Computed values

Disorder due to antisite defects in Nb₃Al [Pm3̄n] (LRO parameter 0.75, ordered = 1, random = 0, no phonons, orientation-averaged) was studied in LDA + Kubo-Greenwood on PBEsol geometries (remark: not checked against measurements), where its residual resistivity ρ_0 equals 82.1 uOhm cm.

Within HSE06 hybrid DFT, a dangling bond on a Si atom bonded to three N, with Br added, near the interface of Si₃N₄ on the polar orientations of GaN (amorphous Si₃N₄ on GaN(0001̄) (N face), interface no. 2, 1.0 Å from the interface into the Si₃N₄) (remark: one site in one model; the site was built around H, so may be tight; a lower structure may be missing; the defect moves or rebonds away from this site; not checked against measurements) is found to have a passivation reaction energy relative to Br₂ molecules, with the Fermi level at GaN midgap (negative if exothermic) of -0.10 eV and a passivation reaction energy (negative if exothermic) from HBr, releasing 1/2 H₂, Fermi level at mid-gap of GaN of 0.45 eV.

Within HSE06 on r2SCAN geometries, an In atom (bonded to 4 O; 3.21 Å from the defect) at an O vacancy holding one H (charge -1; as H on metal; the missing O was bonded to 1 In and 2 Ga; nearest metals Ga at 1.6 Å, In at 1.7 Å, Ga at 2.1 Å, In at 3.5 Å and In at 3.6 Å) in amorphous In-Ga-Zn-O (In:Ga:Zn = 4:1:1) (remark: such values missed their lab check, which had only other elements; a learned potential made the glass; it may ionize in a larger cell; metals trap two of the electrons, and in HSE06 such forms are almost never as stable as charge +1; the sign means little, as η is near 1) is found to have a ¹¹⁵In C_Q of -128 MHz.

Interstitial Li in W [Pm-3n] was studied in r2SCAN meta-GGA (remark: not checked against measurements), where its solution energy of Li relative to bulk Li equals 5.42 eV.

the elementary step CH₃CH₂OH* → CH₂CH₂OH* + H* on CH₂CHCH₂-covered Mo(110) with 2.7 preadsorbed CH₂CHCH₂ per nm² (1.12 nm² surface supercell) was studied in harmonic transition-state theory on r2SCAN+rVV10//rev-vdW-DF2 (remark: the same calculation in rev-vdW-DF2 missed its lab check on clean surfaces' barriers; any barrier to entering the layer is left out), where its decadic logarithm of the reactive sticking coefficient at 300 °C in the absence of blocking by the layer equals -2.8.

The etch step *OH + *OH → *O + H2O(g) (H2O forming from OH and a neighbouring OH; once the site has reacted with 2 HCl) on hexagonal La₂O₃(0001) surface, bare (1.20 nm² supercell) was studied in r2SCAN+rVV10 (remark: other bonds change too), where its O-H distance at the transition state (a bond that the reaction forms) equals 1.12 Å, its scissile O–H bond length in the transition structure equals 1.29 Å, its O-La distance at the transition state (a bond that the reaction breaks, shortest of 3) equals 3.01 Å, its O-La distance at the transition state (a bond that the reaction breaks, longest of 3) equals 5.52 Å and its lower bound for the imaginary wavenumber at the transition state equals 235 cm⁻¹.

Within r2SCAN meta-GGA, the point defect Fe_Y in cubic Y₂O₃ (Y site, CN = 6 (O), d_avg = 2.28 Å, M = 5 μB (q = 0), 4 μB (q = -1)) (remark: such energies were too low in their lab check) is found to have a vertical luminescence energy for conduction-band electron capture, initial defect charge 0 of 0.67 eV and a vertical excitation energy from the defect level to the CBM, initial charge state -1 of 2.82 eV.

A C atom (bonded to H, 2 C and Ru; C-C 1.43 to 1.44 Å, C-Ru 2.17 Å; one of 3 alike) of intact adsorbed Ru(EtCp)2 on bare Pd(111) (coverage 0.95 per nm²) was studied in r2SCAN ΔSCF on r2SCAN+rVV10 geometries (remark: not checked against measurements; partly dissociated, with a bond stretched by over 18%), where its core-level C 1s binding-energy shift (relative to C bonded to H, 2 C and Ru in gaseous Ru(EtCp)2, a mean over 3 such atoms, after adding the adsorbate-free surface's work function) equals -0.02 eV, its initial-state part of the C 1s shift (relative to C bonded to H, 2 C and Ru in gaseous Ru(EtCp)2, a mean over 3 such atoms, after adding the adsorbate-free surface's work function) equals 2.15 eV and its final-state (screening) part of the C 1s shift (relative to C bonded to H, 2 C and Ru in gaseous Ru(EtCp)2, a mean over 3 such atoms, after adding the adsorbate-free surface's work function) equals -2.17 eV.

Within RPBE on r2SCAN geometries, an extra Ga atom in amorphous Ti35Al15N50 (relaxed from the largest voids, mean over sites) (remark: the same calculation in r2SCAN missed its lab check; a learned potential made the glass; single hops understate the barrier to diffusion) is found to have a lowest barrier for a single hop of 1.07 eV and a solution energy at the easiest hop's saddle against bulk Ga of 2.71 eV.

The band of the rock of CH3 bonded to Hf (the higher in wavenumber of 2 such; one mode per cell) at the reacting site after the step O-H* + HfCp2Me2 → O-Hf(C5H5)2Me* + CH4 on (101)-oriented alpha-cristobalite SiO₂ with 4.9 Q3 Si-OH surface sites per nm² (1.6 nm² supercell) was studied in r2SCAN+rVV10 (remark: the product may have lower forms), where its contribution of the assigned motion to the band equals 80 %.

Within HSE06 on r2SCAN geometries, an In atom (neighbours O at 2.09, 2.14, 2.20, 2.26, 2.31 and 2.33 Å; H at 2.17 Å; nearest metal Ga at 2.92 Å; 2.17 Å from the defect) at an O vacancy with one H 3.3 Å away (charge 0; as H on metal; the missing O was bonded to 3 Ga; the metals nearest to the vacant site are Ga at 1.4 Å, Ga at 1.8 Å, Ga at 2.2 Å, Ga at 3.2 Å and Ga at 3.6 Å) in amorphous In-Ga oxide (In:Ga = 1:5) (remark: a learned potential made the glass; this form is never the stable one in HSE06) is found to have a site-projected s spin magnetisation (PAW sphere) of 0.003 electrons, an α minus β p-electron population in the atom's PAW sphere of 0.002 electrons and a d contribution to the atomic spin moment inside the PAW sphere of 0.001 electrons.

C diffusion along the (10-11)[1-210] symmetric tilt grain boundary in hcp Ru was studied in RPBE (remark: the same calculation in r2SCAN missed its lab check), where its energy of substitutional C relative to the lowest-energy C configuration there equals 1.39 eV and its excess energy of C on an interstitial site over the most favorable C configuration there equals 0.00 eV.

The band of the bend of OH bonded to two Hf (mixed with the rock of CH3 bonded to Si; the lower in wavenumber of 2 such; 2 modes per cell) at the reacting site after the step O-H* + SiMe3(NMe2) → O-SiMe3* + HNMe2 on amorphous HfO₂ surface carrying 6.7 × 10¹⁴ OH/cm² (1.2 nm² supercell) was studied in rev-vdW-DF2 (remark: not checked against measurements; one small patch, and a learned potential made the glass; the product may have lower forms), where its infrared intensity per cell for polarization perpendicular to the surface equals 20 km/mol.

the conversion of surface-bound H₂ to 2 H adatoms on the Rh(211) facet with an EtCp surface density of 2.2 per nm² (1.78 nm² surface supercell) was studied in harmonic transition-state theory on optB88-vdW//rev-vdW-DF2 (remark: the same calculation in rev-vdW-DF2 missed its lab check on clean surfaces' barriers; the layer rearranges into a higher form than its reference, and a lower one may exist; the search may have missed a lower arrangement of the layer), where its log10 of the site-normalized backward rate constant in s⁻¹ at unit coverages, 300 °C equals 6.3 and its decadic logarithm of the reactive sticking coefficient at 300 °C in the absence of blocking by the layer equals -1.2.

C2H4 adsorbed on bare Si0.5Ge0.5(100), with buckled dimers (p(2×2)) (coverage 0.82 per nm², intact) was studied in r2SCAN+rVV10 (remark: this method missed its lab check; one random arrangement of the alloy), where its energy of adsorption, negative when adsorption is favorable equals -1.81 eV.

the reaction SiH₄* + Cl* → SiH₃* + HCl* on Si-terminated tetragonal MoSi₂(112) precovered with 8.1 Cl per nm² (1.24 nm² surface supercell) was studied in RPBE//rev-vdW-DF2 (remark: the surface itself rearranges; the layer has a lower arrangement that the search missed; the barrier may be too high, as the path starts above the reactants' lowest state; the layer rearranges into a higher form than its reference, and a lower one may exist; may include a further rebuilding of the surface), where its E_a relative to separately adsorbed reactants equals 2.32 eV.

An In atom (with a share of the trapped electrons; neighbours O at 2.15, 2.20, 2.22, 2.32 and 2.48 Å; nearest metal In at 2.82 Å; 3.98 Å from the defect) at interstitial H (charge -1; as a hydroxyl; nearest metals In at 2.5 Å, In at 2.6 Å, In at 2.7 Å, In at 2.8 Å and In at 2.9 Å) in am-In₂O₃ was studied in HSE06 ΔSCF on r2SCAN geometries (remark: not checked against measurements; a learned potential made the glass; it may ionize in a larger cell; metals trap two of the electrons, and in HSE06 such forms are almost never as stable as charge +1; includes a lasting rearrangement of the glass; without the cell's charged background, about 0.2 eV higher per unit of positive charge), where its In 3d binding energy relative to the average for indium in the defect-free film equals -0.11 eV.

Within ωB97M-V//ωB97X-D3(BJ), the gas-phase reaction Si(OCH3)3(CH2CH2CH3) + SiH3NHSiH3 → Si(OCH3)2(N(SiH3)2)(CH2CH2CH3) + CH3OH (second reactant: a molecular model of an imide bridge; surface modeled: silicon nitride) (remark: not checked against measurements) is found to have a reaction Gibbs energy Δ_rG at 400 °C and 1 bar of 35.7 kJ mol⁻¹.

Within PBEsol on HSE06 geometries, the point defect Cr_Sn in rutile SnO₂ [P4₂/mnm] (charge +1, spin 1/2, about D2h symmetry, nucleus: Sn with 6 O at 2.05 to 2.14 Å, 3.72 Å from the atom with the most spin, mean of 4 alike) (remark: the ground state is unsure; the isotropic part lacks core polarization) is found to have an isotropic component of the tin-119 hyperfine tensor of -78.3 MHz and an axial component b of the tin-119 hyperfine tensor (A∥ = A_iso + 2b) of -3.52 MHz.

an antiparallel bilayer of GaSe-type AlS sliding from AbbA BaaB to AbbA CbbC stacking (stacking listed bottom to top, anions in uppercase) was studied in rev-vdW-DF2 (remark: not checked against measurements; this method probably binds layers somewhat too strongly), where its interlayer binding energy (in AbbA BaaB stacking) equals 16.67 meV/Å², its E_barrier for interlayer sliding out of AbbA BaaB stacking equals 12.63 meV per unit cell, its sliding barrier per area (out of AbbA BaaB stacking) equals 1.146 meV/Å² and its sliding barrier out of AbbA CbbC stacking equals 11.13 meV per unit cell.

ZnS (wurtzite), Mg content 33.3% of cation sites (unstressed, one Zn₃₂Mg₁₆S₄₈ SQS, uniform polarity inversion across the flat-layer hexagonal state) was studied in DFT (PBEsol), where its spontaneous polarization P_s (half the switched charge along c) equals 61.2 μC cm⁻².

Within HSE06 hybrid DFT, the point defect Sc_Si in sinoite (Si₂N₂O) (energetically preferred configuration in each charge state) (remark: not checked against measurements) is found to have a variation in defect formation energy with Fermi level at the top of the valence band, charge state -1, isotropic volume change of -1.5% of 194 meV, a variation in defect formation energy with Fermi level at the top of the valence band, charge state -1, isotropic volume change of +1.5% of -206 meV, a change in defect formation energy at -2% biaxial strain in the (001) plane for charge state -1, with the Fermi level at the VBM of 451 meV, a change in defect formation energy at +2% biaxial strain in the (001) plane for charge state -1, with the Fermi level at the VBM of -561 meV, a ΔE_f (q = -1, E_F = E_VBM) at -1% strain under uniaxial stress along [100] of 133 meV and a ΔE_f (q = -1, E_F = E_VBM) at +1% strain under uniaxial stress along [100] of -146 meV.

Al(CH₃)₂Cl* → Al(CH₃)₂* + Cl* over Al-terminated Al₃Ta(110) in the presence of 3.6 N(CH₃)₂ per nm² (1.4 nm² surface supercell) was studied in RPBE//rev-vdW-DF2 (remark: the layer rearranges into a higher form than its reference, and a lower one may exist), where its energy of the activated complex relative to the reactant in the gas phase equals 1.56 eV.

gaseous Sn(OH)(iPr-amd) (name: (N,N'-diisopropylacetamidinato)(hydroxo)tin) was studied in r2SCAN-D4//ωB97X-D3(BJ) (remark: not checked against measurements; the ion is at best metastable; a dipole-bound anion wouldn't show in this basis), where its adiabatic electron affinity equals 0.06 eV.